Calculated properties

Within HSE06 hybrid DFT, a threefold-coordinated As with a dangling bond, bonded to one As, one Ga and one In, near the interface of Al₂O₃ on the As-terminated In₀.₅Ga₀.₅As(001) surface (1.4 Å into the In0.5Ga0.5As from interface 2, the lower As-terminated (001) face of In0.5Ga0.5As against Al2O3, total charge -1, reaction: As-H → H in one of that atom's back bonds) (remark: one path at one site in one model; an end point may not be fully relaxed; not checked against measurements) is found to have an energy of the final state relative to the neutral passivated site alone and an electron at the conduction edge of In0.5Ga0.5As of 1.23 eV.